Rb4BeAs2 (space group R-3m) by r2SCAN => min. optical phonon freq. at Γ (imag. as negative) 33.95 cm⁻¹
triclinic ordered InSe₂.₅S₀.₅ (space group P1, #1) by r2SCAN+D3(BJ) => min. optical phonon freq. at Γ (imag. as negative) 37.25 cm⁻¹
NbSe (space group P-6m2), on the lattice of NbS by HSE06 => min. optical phonon freq. at Γ (imag. as negative) 331.8 cm⁻¹
tetragonal HfN₂OZr (space group I4mm, #107), at 9 GPa by PBEsol => min. optical phonon freq. at Γ (imag. as negative) 121.6 cm⁻¹